First-principles data

Formula & Case & Functional & Ge-Ge Wiberg bond order (bond to the leaving group) & IAO atomic charge at the Ge centre [e] & IAO-derived partial atomic charge on the Ge being displaced [e] \\
\hline
the intermediate in the aqueous oxidation of the Ge-Ge bond of Ge(GeH3)2(OH)-GeH3 (a cluster model of germanium) by H2O2 with HF & 3 further explicit waters, etchant at 1 mol/L, its parts already together, multistep oxidation; at this point: adduct & ωB97M-V/SMD//B3LYP-D4 & 0.96 & 0.39 & 0.30 \\
intermediate in the aqueous oxidation of the Ge-Ge bond of Ge(OH)2F-GeH3 (a cluster model of germanium) by H2O2 & 3 further explicit waters, etchant at 1 mol/L, multistep oxidation; at this point: adduct & ωB97M-V/SMD//B3LYP-D4 & 0.90 & 1.37 & 0.25 \\